compound	space group	measured	theory	cohesive energy [eV/atom]
Al4NAs2Sb	I-4	-	AFQMC	4.049
InPS2Se2	P1	-	AFQMC	3.300
BeCdGeO4	I-4	-	AFQMC	4.878
NaLi2F3	I4/mmm	-	AFQMC	4.215
MgS2	R-3m	-	AFQMC	3.586
hawleyite (CdS)	-	CdS (P63mc): cohesive energy = 2.84 eV per atom (heats of formation)	AFQMC	2.854
BeGeP2	I-42d	-	AFQMC	3.997
CaC2-II	-	-	AFQMC	5.785
BaHSCl	P63mc	-	AFQMC	3.904
rock-salt CaO	Fm-3m	cohesive energy = 1062 kJ/mol (heats of formation)	AFQMC	5.516
LiMgGaO3	Imm2	-	AFQMC	4.884
BS	Fmm2	-	AFQMC	5.011